Simulation summary

* C14 SrMg2 [P63/mmc, No. 194]: PBEsol D(E) averaged from about 0.4 eV below to about 0.4 eV above EF 0.777 states/eV per atom